A surface W atom (bonded to 10 W, and to Br of the adsorbate; level with the adsorbate-free surface's top heavy atom; one of 6 alike) beside intact adsorbed HfBr4 on clean W(110) surface (adsorption density 0.88 nm⁻²) was studied in r2SCAN on r2SCAN+rVV10 geometries (remark: at best metastable, as a reacted form is lower), where its ground-state Bader charge of W equals 0.10 e, its Bader atomic charge q(W) in the core-hole final state, hole charge counted equals -0.47 e and its full span of initial-state W 4f7/2 XPS shifts within the set of like atoms (highest − lowest) equals 0.13 eV.